DFT results

1. titanium disilicide in Cmcm, vacancy-mediated migration of aluminum, on the Si site, paired with a V_Si, axes a < c < b: DFT (r2SCAN) (remark: this method missed its lab check) activation energy of diffusion at a fixed vacancy concentration 0.92 eV
2. Ti$_2$AlN (titanium aluminum nitride) in P6$_3$/mmc, vacancy-mediated migration of hafnium, on the Al sublattice, in a pair with one Al vacancy: PBEsol on r2SCAN geometries (remark: the same calculation in r2SCAN missed its lab check; an upper bound) activation energy of diffusion at a fixed vacancy concentration 0.78 eV
3. ruthenium monosilicide in Pm-3m, vacancy-mediated migration of molybdenum, on the Si sublattice, in a pair with one Si vacancy: DFT (r2SCAN) (remark: this method missed its lab check; an upper bound) activation energy of diffusion at a fixed vacancy concentration 3.08 eV
4. trinickel silicide in Pm-3m, vacancy-mediated migration of titanium, on the Ni sublattice, in a pair with one Ni vacancy: PBEsol on r2SCAN geometries (remark: the same calculation in r2SCAN missed its lab check; an upper bound) activation energy of diffusion at a fixed vacancy concentration 0.95 eV
5. dititanium nitride in P4$_2$/mnm, vacancy-mediated migration of scandium, on the Ti sublattice, in a pair with one Ti vacancy: PBEsol on r2SCAN geometries (remark: the same calculation in r2SCAN missed its lab check) activation energy of diffusion at a fixed vacancy concentration 2.28 eV
6. niobium diboride in P6/mmm, vacancy-mediated migration of magnesium, on the Nb sublattice, in a pair with one Nb vacancy: optB86b-vdW on r2SCAN geometries (remark: the same calculation in r2SCAN missed its lab check) activation energy of diffusion at a fixed vacancy concentration 6.16 eV
7. NbAl3 in I4/mmm, Ti migration by the vacancy mechanism, on Al's site, paired with a vacancy of Al: optB86b-vdW on r2SCAN geometries (remark: the same calculation in r2SCAN missed its lab check; an upper bound) activation energy of diffusion at a fixed vacancy concentration 1.03 eV
8. zirconium carbide in Fm-3m, vacancy-mediated migration of iron, on the C sublattice, in a pair with one C vacancy: optB86b-vdW on r2SCAN geometries (remark: the same calculation in r2SCAN missed its lab check) activation energy of diffusion at a fixed vacancy concentration 1.82 eV
9. tantalum carbide in Fm-3m, vacancy-mediated migration of iron, on the C sublattice, in a pair with one C vacancy: RPBE on r2SCAN geometries (remark: the same calculation in r2SCAN missed its lab check) activation energy of diffusion at a fixed vacancy concentration 2.05 eV
10. tantalum hemicarbide in P-3m1, vacancy-mediated migration of magnesium, on the Ta sublattice, in a pair with one Ta vacancy: PBEsol on r2SCAN geometries (remark: the same calculation in r2SCAN missed its lab check) activation energy of diffusion at a fixed vacancy concentration 2.90 eV
11. V2N in P-31m, Mg migration by the vacancy mechanism, on V's site, paired with a vacancy of V: RPBE on r2SCAN geometries (remark: the same calculation in r2SCAN missed its lab check) activation energy of diffusion at a fixed vacancy concentration 2.38 eV
12. platinum dialuminide in Fm-3m, vacancy-mediated migration of molybdenum, on the Al sublattice, in a pair with one Al vacancy: DFT (r2SCAN) (remark: this method missed its lab check) activation energy of diffusion at a fixed vacancy concentration 1.31 eV
13. tungsten disilicide in I4/mmm, vacancy-mediated migration of iron, on the W sublattice, in a pair with one W vacancy: DFT (r2SCAN) (remark: this method missed its lab check; may not be converged with the cell's size; an upper bound) activation energy of diffusion at a fixed vacancy concentration 6.99 eV
14. vanadium nitride in P-6m2, vacancy-mediated migration of tantalum, substituting for V, as a complex with a vacant V site: RPBE on r2SCAN geometries (remark: the same calculation in r2SCAN missed its lab check) activation energy of diffusion at a fixed vacancy concentration 2.47 eV
15. titanium carbide in Fm-3m, vacancy-mediated migration of calcium, on the Ti sublattice, in a pair with one Ti vacancy: DFT (r2SCAN) (remark: this method missed its lab check; an upper bound; a lower path may be missing) activation energy of diffusion at a fixed vacancy concentration 2.90 eV
16. NbN in P-6m2, Bi migration by the vacancy mechanism, on N's site, paired with a vacancy of N: DFT (r2SCAN) (remark: this method missed its lab check; an upper bound) activation energy of diffusion at a fixed vacancy concentration 3.69 eV